{"formula": "TiI4 adsorbed on Al-terminated γ-TiAl(110) precovered with 17.5 Al per nm²", "case": "supercell area of 1.37 nm²", "xc": "rev-vdW-DF2", "remark": "this method missed its lab check on clean surfaces; an adsorbed state may be short-lived; it may split as it lands", "energy of adsorption (negative = exothermic) [eV]": -2.07}
{"formula": "elemental tantalum", "sg": "Im-3m", "case": "solute La atoms", "xc": "r2SCAN", "remark": "this method missed its lab check on differences between solutes", "Q_vac (equilibrium, from the most stable site) [eV]": 3.27}
{"formula": "N diffusion along the [1-210] symmetric tilt boundary with a (10-12) boundary plane in hcp Ru", "xc": "RPBE", "remark": "the same calculation in r2SCAN missed its lab check", "migration activation energy Em of the N interstitial along [1-210] [eV]": 0.68, "migration activation energy Em of the N interstitial along [10-1-1] [eV]": 1.76}
{"formula": "gallium(III) antimonide", "sg": "F-43m", "case": "Ga PKA, 6.91 eV PKA bonded to 4 Sb, 144-atom supercell, 0 K, recoil along [0.34 0.92 -1], 49° from the direction to a bonded neighbor, impact parameter 1.1 Å relative to the Ga atom 4.2 Å ahead, single trajectory", "xc": "r2SCAN molecular dynamics", "instantaneous KE of the primary recoil (t = 58.66 fs) [eV]": 3.13, "instantaneous KE of the primary recoil (t = 88.26 fs) [eV]": 1.91, "instantaneous KE of the primary recoil (t = 130.11 fs) [eV]": 0.56, "instantaneous KE of the primary recoil (t = 197.61 fs) [eV]": 0.08, "instantaneous KE of the primary recoil (t = 295.11 fs) [eV]": 0.08, "instantaneous KE of the primary recoil (t = 437.61 fs) [eV]": 0.02}
{"formula": "OH-terminated amorphous InGaZnO4 (6.9 OH nm⁻²)", "case": "intact adsorbed ClF3, at a coverage of 0.86/nm²", "xc": "r2SCAN on r2SCAN+rVV10 geometries", "remark": "one small patch, and a learned potential made the glass; the surface is metastable, as it has a lower form; at best metastable, as a reacted form is lower", "change in the vacuum energy level from the adsorbate-free to the adsorbate-covered surface [eV]": -0.14}
{"formula": "α-cristobalite SiO2(101) surface with 2.4 OSi(CH3)3 and 2.4 OH groups per nm²", "case": "Hf atom (in a molecule with no bond to the surface; bonded to O and 11 C) of intact adsorbed Hf(MeCp)2Me(OMe), at a coverage of 0.61/nm²", "xc": "r2SCAN+rVV10", "remark": "one of several forms of this termination", "bond length d(Hf-O) [Å]": 1.94, "Hf-C bond length (min) [Å]": 2.26, "distance from Hf to its farthest bonded C neighbor [Å]": 2.59, "vertical position with respect to the top non-H surface atom prior to adsorption [Å]": 2.1}
{"formula": "monoclinic hafnium(IV) oxide", "sg": "P21/c", "case": "N–Sn defect pair (N_{i}–Sn_{Hf}), q = 0, S = 1/2, approximately C1 symmetry", "xc": "HSE06", "spin population summed over all Hf atoms [electrons]": 0.03, "spin population summed over all N atoms [electrons]": 0.54, "spin population summed over all O atoms [electrons]": 0.44, "spin population summed over all Sn atoms [electrons]": 0.00}
{"formula": "3C-carborundum", "case": "O–C defect pair (O_{C}–C_{Si}), 3C polytype, charge +1, spin 1/2, about C3v symmetry, nucleus: Si with 4 C at 1.87 to 1.94 Å, 3.05 Å from the atom with the most spin, mean of 6 alike", "xc": "HSE06", "remark": "the isotropic part lacks core polarization", "²⁹Si HFC Axx (principal value of smallest magnitude) [MHz]": -11.8, "²⁹Si hyperfine parameter A2 (principal values ordered by magnitude) [MHz]": -12.4, "largest-magnitude principal value of the ²⁹Si hyperfine tensor [MHz]": -18.4}
{"formula": "OsAl", "sg": "Pm-3m", "case": "solute Li atoms, element-rich limits at μi = μi(pure element) or where a vacancy formation energy reaches zero, other compounds neglected", "xc": "PBEsol on r2SCAN geometries", "remark": "the same calculation in r2SCAN missed its lab check; this route is in doubt", "equilibrium activation energy for diffusion by the Os vacancy mechanism, relative to its most stable site (Os-rich limit) [eV]": 4.14, "equilibrium activation energy for diffusion by the Al vacancy mechanism, relative to its most stable site (Os-rich limit) [eV]": 6.52, "equilibrium activation energy for diffusion by the Os vacancy mechanism, relative to its most stable site (Al-rich limit) [eV]": 3.43, "equilibrium activation energy for diffusion by the Al vacancy mechanism, relative to its most stable site (Al-rich limit) [eV]": 8.64}
{"formula": "a-InZnO (In:Zn = 5:1)", "case": "O atom (bonded to 3 In and 1 Zn; 2.76 Å from the defect) at interstitial H (charge -1; as a hydroxyl; nearest metals In at 2.6 Å, In at 2.8 Å, In at 2.8 Å, In at 2.8 Å and In at 2.8 Å)", "xc": "r2SCAN", "remark": "such values missed their lab check; a learned potential made the glass; it may ionize in a larger cell; metals trap two of the electrons, and in HSE06 such forms are almost never as stable as charge +1; includes a lasting rearrangement of the glass", "¹⁷O quadrupole coupling constant (C_Q) [MHz]": -2.27, "asymmetry ηQ of the quadrupole coupling tensor": 0.77}
{"formula": "palladium", "sg": "Fm-3m", "case": "Br at a vacancy trap site, Br coordinated by 12 Pd, vacancy formation energy included, Br from HBr releasing H2", "xc": "PBEsol on rescaled r2SCAN geometries", "remark": "not checked against measurements; run without spin, though r2SCAN would give the crystal moments", "solution energy without ZPE correction [eV]": 1.58, "solution energy including r2SCAN zero-point energy [eV]": 1.56}
{"formula": "gallium monoarsenide", "case": "Cu–As defect pair (Cu_{Ga}–As_{Ga}), charge 0, atom: As with 1 Cu at 2.36 Å and 3 Ga at 2.41 to 2.42 Å, 2.4 Å from the defect", "xc": "r2SCAN", "As Bader charge q (ground state) [e]": -0.59, "shift in the QTAIM atomic charge of As from its value in the defect-free crystal [e]": 0.08}
{"formula": "H_i in a-Ga-Sn-O (Ga:Sn = 1:1)", "case": "mean of the values at the individual sites", "xc": "HISS", "remark": "a learned potential made the glass; not checked against measurements; some of its traps are shallow in r2SCAN, and may ionise in a larger cell", "transition level (+/-) below Ec [eV]": -0.17, "+1/-1 defect level depth below the conduction band edge (positive = below EC), after any hop to a lower-energy site in each charge state [eV]": -0.15}
{"formula": "aqueous conversion of [Co(C5H7O2)(H2O)4]²⁺ (octahedral, singlet, ligand bound by 2 carbonyl O) to [Co(C5H7O2)(H2O)4]²⁺ (octahedral, quintet, ligand bound by 2 carbonyl O)", "case": "ligand, in any protonation state: acetylacetonate", "xc": "ωB97M-V/SMD//B3LYP-D4 with no outer waters", "remark": "not checked against measurements", "standard free energy change ΔG° at 25 °C [kJ mol⁻¹]": -27.2}
{"formula": "zirconium boride", "sg": "P6/mmm", "case": "solute Fe atoms, element-rich limits at μi = μi(pure element) or where a vacancy formation energy reaches zero, other compounds neglected", "xc": "PBEsol on r2SCAN geometries", "remark": "the same calculation in r2SCAN missed its lab check; may not be converged with the cell's size; this route is in doubt", "equilibrium activation energy for diffusion by the Zr vacancy mechanism, relative to its most stable site (Zr-rich limit) [eV]": 12.28, "equilibrium activation energy for diffusion by the Zr vacancy mechanism, relative to its most stable site (B-rich limit) [eV]": 7.22}
{"formula": "HfZrO4", "sg": "Pc", "case": "vacancy of O next to a vacancy of O, on the O site with 2 Hf + 1 Zr neighbours at a mean 2.11 Å and the O site with 2 Hf + 2 Zr neighbours at a mean 2.19 Å, net spin 0 μB at charge -2 and 1 μB at charge -3", "xc": "HSE06", "remark": "one charge is never the lowest (negative U); the host also self-traps holes; such values missed their lab check", "emission FWHM at 0 K for hole capture in charge state -3 [eV]": 0.47}
{"formula": "gaseous CO(OH)2", "case": "name: carbonic acid", "xc": "binary-encounter-Bethe (BEB) theory on G0W0 levels//ωB97X-D3(BJ)", "remark": "not checked against measurements", "electron energy at the peak of the ionisation cross section [eV]": 98}
{"formula": "SiH2I2 adsorbed on the Si-terminated (011) surface of MnP-type RhSi (axes b < a < c) with 8.8 Cl per nm² adsorbed beforehand", "case": "supercell area of 1.58 nm²", "xc": "rev-vdW-DF2", "remark": "this method missed its lab check on clean surfaces; an adsorbed state may be short-lived; it may split as it lands; it binds differently on the clean surface", "adsorption energy difference from the bare surface (positive if weaker) [eV]": 0.05}
{"formula": "atomic Cl adsorbed on Ru/Si-terminated CsCl-type RuSi(110) precovered with 2.1 tmm per nm²", "case": "0.97 nm² cell, tmm: trimethylenemethane", "xc": "r2SCAN+rVV10//rev-vdW-DF2", "remark": "the same calculation in rev-vdW-DF2 missed its lab check on clean surfaces", "energy of adsorption (negative = exothermic) [eV]": -3.30, "adsorption energy difference from the bare surface (positive if weaker) [eV]": -0.24}
{"formula": "amorphous Al2O3 film with TaN(001) top and bottom electrodes", "case": "O atom (bonded to 2 Al at 1.70 to 1.74 Å with an angle of 126°; 4.0 Å into the amorphous Al2O3 from the electrode's outer plane) in a stack", "xc": "r2SCAN ΔSCF", "remark": "atoms' shifts narrowly missed their lab check; one small model of the interface; the stack has a lower, rebuilt form; the shift's zero is unsure by a few tenths of an eV", "ΔEB(O 1s) relative to the a-Al2O3 average taken 3–5.5 Å from the metal electrode [eV]": -0.87}
{"formula": "β-trisilicon tetranitride", "sg": "P63/m", "case": "vanadium substituting for Si, charge 0, spin 1/2, about Cs symmetry, nucleus: N with 2 Si at 1.72 Å and 1 V at 1.87 Å, 1.87 Å from the atom with the most spin", "xc": "DD-PBE0 on HSE06 geometries", "isotropic ¹⁴N hfcc [MHz]": -4.03, "dipolar hyperfine coupling T of ¹⁴N (A∥ = A_iso + 2T) [MHz]": 1.82, "quadrupolar coupling constant CQ for nitrogen-14 [MHz]": -1.67, "spin-up minus spin-down electron count in the atom's Voronoi cell [electrons]": 0.025}
{"formula": "hexagonal La2O3(0001) hydroxylated to 10.0 OH/nm²", "case": "reaction O-H* + AlMe3 → O-AlMe2* + CH4 (first ligand exchange), 1.20 nm² supercell", "xc": "r2SCAN+rVV10", "zero-point energy correction to the activation energy from the adsorbed state [eV]": -0.05, "zero-point correction to ETS, with the separated reactants as the zero of energy [eV]": 0.02, "change in the pre-reaction adsorption energy on including ZPE [eV]": 0.07}
{"formula": "gas-phase dissociation VCl3(NHtBu)⁻ → VCl3 + NHtBu⁻", "xc": "ωB97M-V//ωB97X-D3(BJ)", "remark": "not checked against measurements", "ΔE of dissociation at 0 K [eV]": 5.27}
{"formula": "single Br atom inserted into amorphous WSi2", "case": "in one cell, at the highest saddle of the easiest endless path, with nearby atoms Si 2.40, W 2.48, Si 2.50, Si 2.57, Si 2.72 Å away, without zero-point energy", "xc": "PBEsol on rescaled r2SCAN geometries", "remark": "not checked against measurements; for H in metallic glasses such barriers are mostly above the measured ones; a learned potential made the glass", "activation energy for permeation per atom relative to Br2 gas [eV]": 4.93}
{"formula": "Ti2AlC", "sg": "P63/mmc", "case": "Mg interstitial (Mg_{i})", "xc": "RPBE on r2SCAN geometries", "remark": "not checked against measurements; it pushes an atom of Al off its site", "E_sol(Mg) vs. bulk Mg [eV]": 1.88}
{"formula": "Ta on Ti's site in amorphous Ru50Ti50", "case": "mean over sites", "xc": "r2SCAN", "remark": "a learned potential made the glass", "q_Bader(Ta) [e]": 0.97, "atomic volume of Ta from Bader analysis [Å^3]": 14.4, "magnetic moment on Ta [μB]": 0, "nearest-neighbor distance of Ta [Å]": 2.52}
{"formula": "[WF(OH)5]²⁻(aq)", "case": "octahedrally coordinated, triplet spin state", "xc": "B3LYP-D4/C-PCM with no outer waters", "harmonic wavenumber of the highest-frequency mode [cm-1]": 3789}
{"formula": "a bilayer of ZrSSe (Se-Zr-S from the bottom) on SnSe2 in AbC CbA stacking", "case": "sites lettered from the bottom, anions in capitals, strained to a common lattice", "xc": "rev-vdW-DF2", "remark": "not checked against measurements", "ΔV (top vacuum − bottom vacuum) [mV]": -16.2}
{"formula": "otherwise hydrogen-terminated diamond(111)", "case": "reaction SiH2(g) → SiH2* (addition to dangling bonds; the Si atom bridges the two sites) at two neighbouring top atoms (bare C and bare C), 0.88 nm² supercell", "xc": "rev-vdW-DF2//r2SCAN+rVV10", "remark": "not checked against measurements; a structure isn't fully relaxed; its electronic state is in doubt; one of the step's bonds has already formed", "energy of adsorption before reaction, with negative values for bound states [eV]": -2.74}
{"formula": "amorphous InGaZnO_x (In/Ga/Zn molar ratio 1/2/1)", "case": "H atom (neighbours Ga at 1.59 Å (which has 3 O), In at 1.95 Å (5 O); nearest O at 2.66 and 2.66 Å) at an O vacancy holding one H (charge -1; as H on metal; the missing O was bonded to 1 In and 2 Ga; nearest metals Ga at 1.9 Å, In at 2.0 Å, Ga at 2.5 Å, Zn at 2.7 Å and In at 3.1 Å)", "xc": "r2SCAN", "remark": "such values missed their lab check, which had only other elements; a learned potential made the glass; metals trap two of the electrons, and in HSE06 such forms are almost never as stable as charge +1; includes a lasting rearrangement of the glass", "C_Q(²H) [MHz]": 0.087, "asymmetry ηQ of the quadrupole coupling tensor": 0.18}
{"formula": "interstitial H in amorphous In2O3 (in cells of 150 atoms)", "case": "150-atom supercell, sample 3", "xc": "HSE06 (relaxed in HSE06)", "remark": "a learned potential made the glass; not checked against measurements; the RPA puts such levels lower in energy", "energy below the CB edge at which the formation energies of the most stable +1 site and the most stable -1 site cross (hydride only for charge -1) [eV]": -1.55, "+1/-1 transition level depth below the conduction band edge, from the global-minimum site of each charge state [eV]": -1.49}
{"formula": "a 5-layer stack of InSe in AbbA BccB CaaC BccB CaaC stacking", "case": "sites lettered from the bottom, anions in capitals", "xc": "LDA", "remark": "not checked against measurements", "distance between neighboring atomic planes at the interface of layers 1 and 2 from the bottom [Å]": 2.869, "distance between neighboring atomic planes at the interface of layers 2 and 3 from the bottom [Å]": 2.870, "distance between neighboring atomic planes at the interface of layers 3 and 4 from the bottom [Å]": 2.872, "distance between neighboring atomic planes at the interface of layers 4 and 5 from the bottom [Å]": 2.871}